| crystal | space group | system | theory | remark | result |
|---|---|---|---|---|---|
| GaP | F-43m | interstitial O at the P-core 90° Lomer dislocation, Burgers vector 1/2⟨110⟩, line along ⟨110⟩, glide plane (001), core structure: 5/7 ring, one defect per 15.4 Å of line | r2SCAN meta-GGA | not checked against measurements; the crystal between the cell's cores is strongly sheared | charge transition level ε(0/-2) at the dislocation core, relative to the bulk VBM 0.89 eV; Fermi level above the bulk VBM at which the defect in the bulk changes between charge states 0 and -2 1.68 eV |
| amorphous HfO2 with 6.7 F per nm² | - | reaction Hf(acac)3* + F* + Hacac(g) → Hf(acac)4* + HF(g) at a top Hf atom (originally bonded to 5 F and 1 O), 1.19 nm² cell | HSE06-D3(BJ)//r2SCAN+rVV10 | not checked against measurements; a state may be metastable; crowded by its periodic images; one patch of a glass that a learned potential made; the surface is metastable, as it has a lower form | energy of reaction for ligand uptake 0.16 eV |
| gaseous MoCl5⁻ | - | anion of: molybdenum pentachloride | ωB97M-V//ωB97X-D3(BJ) | - | spin multiplicity of the lowest electronic state 3 |
| otherwise H-covered Ge(001) with a (2×1) reconstruction | - | reaction SiCl4(g) → SiCl3* + Cl* (dissociative adsorption) at the two atoms of one dimer (bare Ge and bare Ge), slab model with a 2.56 nm² lateral cell | transition-state theory on r2SCAN+rVV10 | this method missed its lab check on barriers | log10 of the reaction rate per free site in s⁻¹ from the gas at 1 Torr and 300 °C 0.2; log10 of the reaction rate per free site in s⁻¹ from the gas at 1 Torr and 400 °C 0.4; log10 of the reaction rate per free site in s⁻¹ from the gas at 1 Torr and 500 °C 0.6; log10[k(300 °C)/s⁻¹], starting from the adsorbed state 7.6; log10[k(400 °C)/s⁻¹], starting from the adsorbed state 8.3; log10[k(500 °C)/s⁻¹], starting from the adsorbed state 8.8 |
| clean copper (100) surface | - | ordered monolayer of the alkyne C20H38 (R-C≡CH → RCC* + ½ H2, R = octadecyl), coverage 4.51 molecules nm⁻², 2 per surface cell | BEEF-vdW on rev-vdW-DF2 geometries | not checked against measurements | energy of reaction per attached molecule starting from the unfunctionalised substrate and the gas (negative if downhill) -1.65 eV; surface work function prior to functionalisation 4.73 eV |
| low-density a-InGaZnO<sub>4</sub> model with ρ = 4.75 g·cm⁻³ | - | O atom (bonded to 2 In and 1 Ga at 1.86 to 2.05 Å), sample 7, generated by quenching, no defect introduced | HSE06 on r2SCAN geometries | such values missed their lab check; a learned potential made the glass | ¹⁷O quadrupole coupling C_Q (eQV_zz/h) 5.87 MHz |
| one Ni atom on free-standing pristine monolayer 1T-ZrS2 | - | where it lands | r2SCAN+rVV10 | - | Bader charge of Ni 0.28 e; Hirshfeld spin population of Ni, N↑ − N↓ 0.00 μ_B; total spin moment of the cell 0 μ_B; minimum Ni–S distance 2.16 angstrom; minimum Ni–Zr distance 2.79 angstrom |
| 4H-CSi | P6<sub>3</sub>mc | Co interstitial defect (Co<sub>i</sub>), M<sub>tot</sub> = 2 μ_B at q = +1, M<sub>tot</sub> = 1 μ_B at q = 0, metastable state at q = +1 | HSE06 hybrid DFT | one charge is never the lowest (negative U); from an extrapolated curve; such barriers missed their lab check, and real ones can be far lower | ΔE<sub>b</sub> for electron capture, q = +1 (classical, from potential energy curves along the configuration coordinate) 0.93 eV; classical activation energy for hole capture at charge 0, from the CC diagram 1.05 eV |
| defective α-AlF<sub>3</sub>(01-12) surface with one AlF<sub>3</sub> added as an ad-unit | - | reaction Al(CO)2* + 3 F* → AlF3(CO)2(g) at the added Al atom (originally bonded to 5 F), periodic surface cell, 1.92 nm² in area | r2SCAN+rVV10 | not checked against measurements; a state may be metastable | desorption energy of the volatile etch product 2.52 eV |
| BN adsorbed on Si-terminated NbSi2(10-12) | - | - | RPBE//rev-vdW-DF2 | the same calculation in rev-vdW-DF2 missed its lab check | formation energy taking BH<sub>3</sub>(g), NH<sub>3</sub>(g) and H<sub>2</sub>(g) as reference states -0.85 eV |
| free pair of neutral carbon and niobium atoms | - | state: lowest found, energy reference: free atoms | scalar-relativistic ωB97M-V | not checked against measurements | pair potential V(r) at r = 0.4 Å 991.7 eV; pair potential V(r) at r = 0.45 Å 717.1 eV; pair potential V(r) at r = 0.5 Å 532.0 eV; pair potential V(r) at r = 0.6 Å 307.8 eV; pair potential V(r) at r = 0.7 Å 180.7 eV; pair potential V(r) at r = 0.8 Å 104.8 eV |
| gas-phase proton-transfer reaction BCl<sub>3</sub> + HI → BCl<sub>2</sub>I + HCl | - | - | r2SCAN-D4//ωB97X-D3(BJ) | the same calculation in ωB97M-V missed its lab check on activation energies | 298 K activation enthalpy for the singlet channel measured from the separated-reactant asymptote 84.2 kJ mol⁻¹ |